{"compound": "fivefold site on the (100) surface of ScF3", "system": "reaction Sc(N2H4)* + 3 F* → Sc vacancy + ScF3(N2H4)(g) at a top Sc atom (originally bonded to 5 F), lateral cell area of 1.62 nm²", "method": "rev-vdW-DF2//r²SCAN+rVV10", "remark": "not checked against measurements; includes a rearrangement of the surface; the vacancy's form may be peculiar to r2SCAN+rVV10", "desorption energy (E_des) of the etch product [eV]": 5.46}
{"compound": "SnF4(001)", "system": "reaction Sn(acnac)3* + F* → Sn vacancy + SnF(acnac)3(g) (acnac = 4-iminopent-2-en-2-olate) at a top Sn atom (originally bonded to 6 F), 1.65 nm² cell", "method": "rev-vdW-DF2//r²SCAN+rVV10", "remark": "not checked against measurements; a state may be metastable", "desorption energy (E_des) of the etch product [eV]": 4.29}
{"compound": "five-coordinate site of α-AlF3(01-12)", "system": "reaction Al(CH3COO)3* → Al vacancy + Al(CH3COO)3(g) at a top Al atom (originally bonded to 5 F), lateral cell area of 1.92 nm²", "method": "ωB97M-V//r²SCAN+rVV10", "remark": "not checked against measurements; a state may be metastable", "desorption energy (E_des) of the etch product [eV]": 5.73}
{"compound": "(111)-oriented CuO with a clean surface", "system": "reaction CuCl2(NH3)* + 2 H* (on O) → Cu vacancy holding 2 H + CuCl2(NH3)(g) at a top Cu atom (originally bonded to 3 O), lateral cell area of 1.39 nm²", "method": "HSE06-D3(BJ)//r²SCAN+rVV10", "remark": "not checked against measurements; a state may be metastable; another spin state is close in energy; r2SCAN+rVV10 distorts this crystal's cell", "desorption energy (E_des) of the etch product [eV]": 2.09}
{"compound": "fluorinated monoclinic ZrO2(-111) surface at a F coverage of 18.0 nm⁻²", "system": "reaction Zr(TMEDA)* + 4 F* → Zr vacancy + ZrF4(TMEDA)(g) (TMEDA = tetramethylethylenediamine) at a top Zr atom (originally bonded to 6 F; already out on the surface, 6.4 Å from its lattice site), reconstructed surface, 1.33 nm² cell", "method": "rev-vdW-DF2//r²SCAN+rVV10", "remark": "not checked against measurements; the surface has many rebuilt forms, and lower ones may exist; the surface is metastable, as it has a lower form", "desorption energy (E_des) of the etch product [eV]": 2.42}
{"compound": "β-ZrF4(100)", "system": "reaction Zr(acnac)* + 3 F* → Zr vacancy + ZrF3(acnac)(g) (acnac = 4-iminopent-2-en-2-olate) at a top Zr atom (originally bonded to 6 F), 1.54 nm² cell", "method": "HSE06-D3(BJ)//r²SCAN+rVV10", "remark": "not checked against measurements", "desorption energy (E_des) of the etch product [eV]": 3.95}
{"compound": "fivefold site on the (01-12) surface of CrF3", "system": "reaction Cr(CH3)2* + F* → Cr vacancy + CrF(CH3)2(g) at a top Cr atom (originally bonded to 5 F), lateral cell area of 1.27 nm²", "method": "r²SCAN+rVV10", "remark": "not checked against measurements; a state may be metastable; includes a rearrangement of the surface", "desorption energy (E_des) of the etch product [eV]": 5.05}
{"compound": "amorphous HfOF2", "system": "reaction HfI3* + F* → Hf vacancy + HfFI3(g) at a top Hf atom (originally bonded to 6 F), lateral cell area of 1.39 nm²", "method": "ωB97M-V//r²SCAN+rVV10", "remark": "not checked against measurements; a state may be metastable; one site of one small amorphous model", "desorption energy (E_des) of the etch product [eV]": 2.69}
{"compound": "β-PbF2 (111) surface", "system": "reaction PbI2* → Pb vacancy + PbI2(g) at a top Pb atom (originally bonded to 7 F), lateral cell area of 1.35 nm²", "method": "HSE06-D3(BJ)//r²SCAN+rVV10", "remark": "not checked against measurements; may include a rearrangement of the surface; the vacancy's form may be peculiar to r2SCAN+rVV10", "desorption energy (E_des) of the etch product [eV]": 3.06}
{"compound": "HfF4 (100) with one HfF4 unit added", "system": "reaction HfH3* + F* → HfH3F(g) at the added Hf atom (originally bonded to 6 F), lateral cell area of 1.52 nm²", "method": "HSE06-D3(BJ)//r²SCAN+rVV10", "remark": "not checked against measurements", "desorption energy (E_des) of the etch product [eV]": 2.47}
{"compound": "clean bixbyite In2O3(111)", "system": "reaction InCl3(CO)* + 3 H* (on O) → In vacancy holding 3 H + InCl3(CO)(g) at a top In atom (originally bonded to 5 O), lateral cell area of 1.78 nm²", "method": "RPBE//r²SCAN+rVV10", "remark": "not checked against measurements; a state may be metastable; the last uptake includes an O atom's return to its site", "desorption energy (E_des) of the etch product [eV]": 0.90}
{"compound": "(111)-oriented BaF2 surface", "system": "reaction Ba(PMe3)* + 2 F* → Ba vacancy + BaF2(PMe3)(g) at a top Ba atom (originally bonded to 7 F), lateral cell area of 1.48 nm²", "method": "HSE06-D3(BJ)//r²SCAN+rVV10", "remark": "not checked against measurements", "desorption energy (E_des) of the etch product [eV]": 5.89}